We ran rVV10 on α-oxygen (space group C2/m, no. 12) (at 4.5 GPa) (remark: without LO-TO splitting) and found that its highest-frequency Γ mode without LO–TO splitting is 1505 cm⁻¹.
We ran SevenNet-0 (machine-learned potential) on tetragonal Ti$_3$Zn$_2$Ga (space group P4/mmm, no. 123) (remark: without LO-TO splitting) and found that its highest-frequency Γ mode without LO–TO splitting is 227 cm⁻¹.
When tetragonal Sc$_5$Y$_3$N$_8$ (space group P4mm, no. 99) is calculated with PBEsol (remark: without LO-TO splitting), the highest-frequency Γ mode without LO–TO splitting is 608 cm⁻¹.
We ran PBEsol on monoclinic K$_2$AuCuS$_2$ (space group C2/m, no. 12) (remark: without LO-TO splitting) and found that its highest-frequency Γ mode without LO–TO splitting is 407 cm⁻¹.